Simulation summary

Task: estimate the r2SCAN+rVV10 result for a (20-1)-oriented surface of In2SbSe2 (space group C2/m, monoclinic).
Answer: E_vac − E_VBM 5.8 eV

Task: estimate the r2SCAN meta-GGA result for the (11-20) surface of Na7O3(OH) (space group R3m).
Answer: E_vac − E_VBM 3.0 eV

Q: What does r2SCAN meta-GGA give for the (001) surface of Ba3Y2O5F2 (space group I4/mmm)?
A: The E_vac − E_VBM is 4.2 eV.

Q: What does r2SCAN meta-GGA give for a (001)-oriented surface of barium magnesium cadmium telluride (BaMgCdTe3) (space group Cmcm, orthorhombic)?
A: The E_vac − E_VBM is 5.3 eV.

Q: What does r2SCAN+rVV10 give for a (0001)-oriented surface of thallium indium sulfide-II?
A: The E_vac − E_VBM is 4.5 eV.

Task: estimate the r2SCAN meta-GGA result for a (116)-oriented surface of zinc beryllium oxide (ZnBe2O3) (space group I-4m2, tetragonal).
Answer: E_vac − E_VBM 6.5 eV

Task: estimate the r2SCAN meta-GGA result for the (01-12) surface of delafossite AgRhO2 (space group R-3m).
Answer: E_vac − E_VBM 4.7 eV

Task: estimate the r2SCAN meta-GGA result for the (010) surface of AgMg2InS4 (space group Cm).
Answer: E_vac − E_VBM 5.8 eV